Computed values

According to MACE-MPA-0 (machine-learned potential), ZnAuY2 (Pm) (remark: doubtful) has an arithmetic mean of the Voigt and Reuss shear moduli of 16.99 GPa, a Young's modulus (Voigt–Reuss–Hill average) of 46.61 GPa, a ν (Hill average) of 0.372, a longitudinal wave speed cL in a polycrystal of 3.314 km/s, a vt (polycrystal) of 1.496 km/s and a Debye characteristic temperature from elastic data of 173.9 K. At the WC level, ordered Cd0.5Hg0.5S (P-4m2) (at 2 GPa) (remark: doubtful: the gap is so narrow that the bands may be crossed or inverted) shows a calculated VBM–CBM gap of 0.14 eV. At the HSE06 level, TlKS (P21/m) shows a calculated VBM–CBM gap of 2.21 eV. According to r2SCAN, CsRb3Cu2O4 (Amm2) has a lowest optical phonon frequency at Γ (imaginary shown as negative) of 38.19 cm⁻¹.